{"formula": "ordered Mg₀.₁₂₅Zn₀.₈₇₅Se", "sg": "Pm", "xc": "GGA-PBE", "hole effective mass (harmonic mean over directions) [m₀]": 0.290}
{"formula": "TiSi₄C₅", "sg": "R3m", "case": "biaxial ε∥ = +2%, (0001) plane", "xc": "GFN1-xTB (tight binding)", "hole effective mass (harmonic mean over directions) [m₀]": 1.332, "strain energy per atom [meV atom⁻¹]": 12.07, "mean in-plane normal stress in the tension-positive convention [GPa]": 8.293}
{"formula": "Sn3SiO8", "sg": "P2", "xc": "GGA-PBEsol", "remark": "doubtful", "hole effective mass (harmonic mean over directions) [m₀]": 2.267}
{"formula": "rhombohedral BaTiO₃", "case": "biaxial ε∥ = +1.5%, (0001) plane", "xc": "GGA-PBEsol", "remark": "doubtful: the result may have an error that comes from the set-up or the analysis", "hole effective mass (harmonic mean over directions) [m₀]": 1.305}
{"formula": "AlP", "sg": "R3̄m", "case": "at p = 12 GPa", "xc": "LDA", "remark": "doubtful: the gap is so narrow that the bands may be inverted", "hole effective mass (harmonic mean over directions) [m₀]": 0.418}
{"formula": "LaScO3", "sg": "P21/m", "xc": "GGA-PBE", "remark": "doubtful", "hole effective mass (harmonic mean over directions) [m₀]": 2.132}
{"formula": "In4Ga4SSe7", "sg": "P3m1", "case": "+1.5% biaxial strain in the (0001) plane", "xc": "PBEsol+D3", "remark": "doubtful: the gap is so narrow that the bands may be inverted", "hole effective mass (harmonic mean over directions) [m₀]": 0.146}
{"formula": "ordered W₀.₇₅Mo₀.₂₅Se₂", "sg": "P6̄m2", "case": "under uniaxial strain of +2% in the [112̄0] direction", "xc": "r²SCAN+rVV10", "hole effective mass (harmonic mean over directions) [m₀]": 0.846}
{"formula": "Ga3AlS6", "sg": "R3", "xc": "GGA-PBEsol", "hole effective mass (harmonic mean over directions) [m₀]": 0.570, "polycrystalline shear modulus in the Voigt-Reuss-Hill approximation [GPa]": 36.96, "VRH Young's modulus [GPa]": 98.34, "C11 [GPa]": 162.6, "C12 [GPa]": 80.39}
{"formula": "orthorhombic PbCl₂", "case": "biaxial ε∥ = +1.5%, (001) plane", "xc": "r²SCAN", "remark": "doubtful", "hole effective mass (harmonic mean over directions) [m₀]": 4.589}
{"formula": "Cd3SSeTe", "sg": "P3m1", "xc": "SCAN", "remark": "doubtful: the gap is so narrow that the bands may be inverted", "hole effective mass (harmonic mean over directions) [m₀]": 0.192}
{"formula": "MgZn₂In₂O₆", "sg": "R3m", "case": "biaxial ε∥ = +1.6%, (0001) plane", "xc": "GGA-PBE", "remark": "doubtful", "hole effective mass (harmonic mean over directions) [m₀]": 2.977}
{"formula": "cubic SrZrO₃", "sg": "Pm3̄m", "xc": "AM05", "remark": "doubtful", "hole effective mass (harmonic mean over directions) [m₀]": 1.255}
{"formula": "ordered Ge₂.₅Sn₀.₅N₄", "sg": "Pm", "xc": "GGA-PBEsol", "remark": "doubtful", "hole effective mass (harmonic mean over directions) [m₀]": 4.306}
{"formula": "ordered Ge₀.₅Si₂.₅N₄", "sg": "Pm", "case": "biaxial ε∥ = +1.5%, (001) plane", "xc": "GFN1-xTB (tight binding)", "hole effective mass (harmonic mean over directions) [m₀]": 1.834, "strain energy per atom [meV atom⁻¹]": 5.168, "mean in-plane normal stress in the tension-positive convention [GPa]": 4.687}
{"formula": "LuYO₃", "sg": "P3m1", "xc": "GGA-PBE", "hole effective mass (harmonic mean over directions) [m₀]": 0.904}
{"formula": "ordered Mg₀.₅Cd₀.₅Si₀.₅Ge₀.₅O₃", "sg": "R3", "xc": "GGA-PBEsol", "hole effective mass (harmonic mean over directions) [m₀]": 2.038}
{"formula": "ordered Sc₀.₂₅Al₀.₇₅N", "sg": "Pm", "xc": "r²SCAN", "hole effective mass (harmonic mean over directions) [m₀]": 2.944}
{"formula": "ordered Sn₀.₂₅Ge₀.₅Si₀.₂₅O₂", "sg": "Immm", "case": "+4.5% [001] uniaxial strain, lateral dimensions fixed", "xc": "GGA-PBEsol", "hole effective mass (harmonic mean over directions) [m₀]": 1.463, "strain energy per atom [meV atom⁻¹]": 22.15, "applied uniaxial stress (σ > 0 for tension) [GPa]": 15.49}
{"formula": "orthorhombic SiSe₂", "case": "biaxially strained by +1% in the (100) plane, cell otherwise fixed", "xc": "rev-vdW-DF2", "hole effective mass (harmonic mean over directions) [m₀]": 1.241}
{"formula": "YSc2InN4", "sg": "P4mm", "case": "at 5 GPa", "xc": "revPBE", "hole effective mass (harmonic mean over directions) [m₀]": 0.396}
{"formula": "Ga₂B₂N₃As", "sg": "Pmm2", "case": "at p = 8 GPa", "xc": "GLLB-SC", "hole effective mass (harmonic mean over directions) [m₀]": 1.236}
{"formula": "Hf₃SnO₈", "sg": "Cmmm", "xc": "SCAN", "remark": "doubtful", "hole effective mass (harmonic mean over directions) [m₀]": 0.858}
{"formula": "ordered Ge₀.₂₅Si₀.₇₅", "sg": "P2/m", "case": "under uniaxial strain of -0.5% in the [100] direction", "xc": "GGA-PBE", "remark": "doubtful: the gap is so narrow that the bands may be inverted", "hole effective mass (harmonic mean over directions) [m₀]": 0.205}
{"formula": "WSSe", "case": "two-dimensional structure, uniaxial Δa/a0 = +4% at fixed transverse dimensions, with a the shortest lattice vector", "xc": "WC", "hole effective mass (harmonic mean over directions) [m₀]": 1.859}
{"formula": "matlockite-type BiOCl", "xc": "vdW-DF-cx", "remark": "doubtful: it relaxed to a cell whose proportions differ from the given one's by over 8%", "hole effective mass (harmonic mean over directions) [m₀]": 1.488}
{"formula": "InSe", "case": "two-dimensional structure", "xc": "PW91", "hole effective mass (harmonic mean over directions) [m₀]": 3.684}
{"formula": "ordered Ga₀.₂₅Al₀.₇₅P₀.₇₅As₀.₂₅", "sg": "Cm", "xc": "GGA-PBEsol", "hole effective mass (harmonic mean over directions) [m₀]": 0.273}
{"formula": "LiTaO₃", "sg": "P4/mbm", "xc": "r²SCAN", "hole effective mass (harmonic mean over directions) [m₀]": 1.728}
{"formula": "In2GaAlO6", "sg": "P-6m2", "case": "-2.25% biaxial strain in the (0001) plane", "xc": "GGA-PBEsol", "remark": "doubtful", "hole effective mass (harmonic mean over directions) [m₀]": 2.134}
{"formula": "BaSr₂Ti₃O₉", "sg": "P3̄m1", "xc": "GGA-PBE", "remark": "doubtful", "hole effective mass (harmonic mean over directions) [m₀]": 1.163}
{"formula": "YSc₂In₂N₅", "sg": "Cm", "xc": "GGA-PBE", "hole effective mass (harmonic mean over directions) [m₀]": 0.512}